1. C14H14CoN8O2 (space group #14): r2SCAN+rVV10 and HSE06 highest LO frequency of the IR-active modes 3220 cm⁻¹
2. Rh2Ba3O9 (space group #167): r2SCAN and HSE06 highest LO frequency of the IR-active modes 727 cm⁻¹
3. MgBi4O9 (space group #13): r²SCAN highest LO frequency of the IR-active modes 657 cm⁻¹
4. yellow-phase CsSnI3 (space group Pnma): r2SCAN and r2SCAN+rVV10 highest LO frequency of the IR-active modes 143 cm⁻¹
5. CsMgI3 (space group P63/mmc): r2SCAN and r2SCAN+rVV10 highest LO frequency of the IR-active modes 252 cm⁻¹
6. Ba3PdSn2O9 (space group P-3m1): r²SCAN highest LO frequency of the IR-active modes 758 cm⁻¹
7. KCuCrF6 (space group P21/c): r2SCAN+U and HSE06 highest LO frequency of the IR-active modes 643 cm⁻¹
8. vacancy-ordered double perovskite K2PdCl6 (space group Fm-3m): r²SCAN (remark: has imaginary modes) highest LO frequency of the IR-active modes 355 cm⁻¹
9. SnTe2Se6 (space group #12): r2SCAN and r2SCAN+rVV10 highest LO frequency of the IR-active modes 242 cm⁻¹
10. Sc2Se2S (space group C2/m): r²SCAN highest LO frequency of the IR-active modes 432 cm⁻¹
11. IrLi6KO6 (space group #166): r2SCAN and HSE06 highest LO frequency of the IR-active modes 727 cm⁻¹
12. Mg2Ga2Se2S3 (space group P-3m1): r2SCAN and r2SCAN+rVV10 highest LO frequency of the IR-active modes 462 cm⁻¹